Computed values

Crystal; Space group; Case; Functional; Result
aluminium niobate; Pnc2, #30; +2.4% uniaxial strain parallel to [100]; r²SCAN; lowest Γ-point phonon frequency excluding acoustic modes (imaginary reported as negative) 148.7 cm-1
Ir2CdAl; P4/mmm, #123; -; r²SCAN; lowest Γ-point phonon frequency excluding acoustic modes (imaginary reported as negative) 99.20 cm-1
ordered Al0.5In0.5P0.25As0.25Sb0.5; Cm, #8; [100] axis strained by -1.5%, remaining dimensions unchanged; MACE-MPA-0 (machine-learned potential); lowest Γ-point phonon frequency excluding acoustic modes (imaginary reported as negative) 40.26 cm-1
BaMgO2; Pnma, #62; -; PET-OMat-S (machine-learned potential); "lowest Γ-point phonon frequency excluding acoustic modes (imaginary reported as negative) 16.81 cm-1; directionally averaged lattice thermal conductivity κL at 300 K 3.655 W/(m K); direction-averaged lattice contribution to the thermal conductivity at 300 K with every element isotopically pure 3.694 W/(m K)"
NbPdGa; I4mm; -; PBEsol; "lowest Γ-point phonon frequency excluding acoustic modes (imaginary reported as negative) 139.1 cm-1; basal-plane resistivity due to electron-phonon scattering at 300 K 13.76 uOhm cm; ρc (phonon-limited, 300 K) 16.43 uOhm cm; electron-phonon coupling parameter 0.301; electronic mean free path at T = 300 K 12.37 nm"
Hg2Zn4S3Se3; P3m1, #156; +1% uniaxial strain parallel to [0001]; Stillinger-Weber (force field); lowest Γ-point phonon frequency excluding acoustic modes (imaginary reported as negative) 32.11 cm-1
Li2MgPbSe3S; P1; -; PBEsol; lowest Γ-point phonon frequency excluding acoustic modes (imaginary reported as negative) 55.73 cm-1
ordered SrCaMgAs0.5P1.5; Cm, #8; -; r²SCAN; lowest Γ-point phonon frequency excluding acoustic modes (imaginary reported as negative) 84.16 cm-1
Sc2GeTe; P63/mmc, #194; +2.4% uniaxial strain parallel to [11-20]; r²SCAN; lowest Γ-point phonon frequency excluding acoustic modes (imaginary reported as negative) 75.49 cm-1
ZrRu3B; Pm-3m, #221; -; PBEsol; "lowest Γ-point phonon frequency excluding acoustic modes (imaginary reported as negative) 148.3 cm-1; electron-phonon coupling parameter 0.229; electronic mean free path at T = 300 K 13.55 nm"
SnCd3STe3; Pm, #6; with the lattice vectors of SnGe3STe3; PBEsol; lowest Γ-point phonon frequency excluding acoustic modes (imaginary reported as negative) 22.95 cm-1
BaAuZnGa2; I-4m2, #119; -; PBEsol; lowest Γ-point phonon frequency excluding acoustic modes (imaginary reported as negative) 23.78 cm-1